Computed values

| Formula | Symmetry | Functional | Result |
|---|---|---|---|
| Sr2LaPaAs4 | P2/m | r2SCAN+rVV10 | mean Bader atomic volume of strontium 20.0 Å³; mean Bader atomic volume of lanthanum 22.5 Å³; mean Bader atomic volume of protactinium 22.0 Å³; mean Bader atomic volume of arsenic 36.6 Å³ |
| Ba2Ir3MnO12 | R-3m | r2SCAN meta-GGA | K0 119 GPa |